Crystal & Space group & Case & Theory & Remark & Isotropic ²⁹Si hyperfine coupling a [MHz] & Axial ²⁹Si hyperfine coupling b (A∥ = a + 2b) [MHz] \\
\hline
diamond cubic Si & Fd-3m & vanadium (V, which isn't a vacancy) on Si's site, charge -1, spin 1, about Td symmetry, nucleus: Si with 3 Si at 2.34 Å and 1 V at 2.45 Å, 2.45 Å from the atom with the most spin, mean of 4 alike & PBEsol on HSE06 geometries & the isotropic part lacks core polarization & 37.3 & 1.97 \\